formula  symmetry  system  functional  calculated band gap [eV]
As1 S1 Y1 (010) surface  Pnma  thickness t = 7.5 Å  r2SCAN  0.5
CrPdP  P-62m  (10-10) surface, 10.9 Å film  PBEsol  0.0
Sc2SbSe  R-3m  (10-10) surface, 10.2 Å film  PBEsol  0.0
hexagonal Na3P  P63/mmc  -  HSE06@PBE  1.1
Pd1 Se2  -  (11$\bar{2}$0) slab, film thickness ~8 Å  HSE06  0.0
Mo1 Nb2 W8 (100) surface  C2/m  thickness t = 15.6 Å  HSE12  0.0
Ag3 Au1 Pt2 (0001) surface  P$\bar{3}$m1  thickness t = 21.2 Å  PBEsol  0.0
N2 Se1 Zr2  P6$_{3}$/mmc  -  PBEsol  0.3
Al3 Cu1 Si2 Y3 (10$\bar{1}$0) surface  P$\bar{6}$2m  thickness t = 11.9 Å  HSE06  0.0
O5 Pd1 Ra1 Sr2  Immm  -  N12  0.0
Hg3 Te5 Zn2 (100) surface  C2  thickness t = 5.0 Å  optB88-vdW  1.6
Ni1 Sc1 Sn1  -  (100) slab, ca. 10 Å thick, outermost tin exchanged for germanium  HSE06  0.0
Ge1 Te2  -  (001) slab, ca. 12 Å thick, outermost tellurium exchanged for selenium  PBEsol  0.3
S2 Y1 (010) surface  C2/m  thickness t = 8.5 Å  HSE06  2.8
Ga3 Ir1 La1  I4mm  -  r2SCAN  0.0
Ag1 Ca2 In1 (110) surface  Fm$\bar{3}$m  thickness t = 5.3 Å  HISS  0.0